Calculated properties

Li$_{2}$PtSb (space group F$\bar{4}$3m), r2SCAN-relaxed structure by LAK → average Fermi velocity 9.36 ×10⁵ m/s
Y2Rh3Ge (space group R-3m), r2SCAN structure by LAK → average Fermi velocity 5.22 ×10⁵ m/s